At the optB86b-vdW level, lead substituting for antimony (site 4 of 6) in a sheet of SSb2SeTe (1 in 18) (remark: doubtful: the cells may differ in a second way, such as a distortion that only some of them made, so their differences needn't come from the stated change) shows a work function of 5.8 eV.

According to PBEsol, the (100) facet of tetragonal Ta$_{2}$Co (I4/mcm) (6.1 Å film) has a work function of 3.7 eV.